First-principles data

Si5C in I-4m2, (100) surface, 7.1 Å film, hydrogen-capped by DFT (LDA) → electron affinity (EA) 3.81 eV
(11-20) rhombohedral CaMgGe2Si2 surface in R3m, rhombohedral, 5.8 Å slab by PET-OMat-S (machine-learned potential) → surface energy per unit area 0.71 J m-2
B2 AlNi, germanium atom occupying an aluminum lattice site (Ge_Al), sublattice concentration 1/16 by PET-OMat-S (machine-learned potential) → ΔE_sub 1.07 eV
MoPtNi in Imm2, (100) surface, 5.4 Å film by DFT (r2SCAN) (remark: doubtful: it includes the strain energy of another functional's geometry) → surface energy per unit area 2.43 J m-2
Ti4CdAlC2 in P-6m2 by DFT-PBEsol → E_form -0.69 eV atom⁻¹
trigonal Y3Sc2InN6 in P3m1, trigonal, strontium atom occupying an yttrium lattice site (Sr_Y) (site 3 of 3), sublattice concentration 1/9 by PET-OMAD-S+D3(BJ) (machine-learned potential) → ΔE_sub 3.00 eV
BiSbTe3, neutral bismuth-on-tellurium antisite (Bi_Te) (next to 3 Bi and 3 Sb) in a sheet, 20-atom supercell by DFT-PBE → work function Φ 5.01 eV
(110) B1 calcium monoselenide surface, 12.5 Å slab by MS2 → ionisation energy 4.52 eV
Zr4CN3 in R-3m by DFT-PBE → a-axis lattice constant 3.271 Å, c lattice constant 32.02 Å
hexagonal lithium iodate in P63, hexagonal, neutral oxygen-site vacancy (V_O), 30-atom supercell by HSE06@PBE → calculated maximum bandgap in the neighbourhood of the Fermi energy 3.385 eV, calculated gap between the highest occupied and lowest unoccupied levels 3.385 eV [experimental value: undoped LiIO3 (P63): band gap 4.37 eV (298 K)]
(11-20) rhombohedral Pb5S3Se2 surface in R-3m, rhombohedral, 4.2 Å slab by DFT (r2SCAN) (remark: doubtful: it includes the strain energy of another functional's geometry) → surface energy per unit area 0.23 J m-2
cubic MgCd3O4 in Pm-3m, cubic by PBE+D3 → G_VRH 53.80 GPa, isotropic Young's modulus in the Voigt–Reuss–Hill (VRH) scheme 141.6 GPa, Poisson's ratio from the Hill-averaged bulk and shear moduli 0.316, longitudinal acoustic velocity (polycrystalline average) 5.395 km s⁻¹, S-wave velocity of the polycrystalline material 2.796 km s⁻¹, elastic-constant Debye temperature TD 398.0 K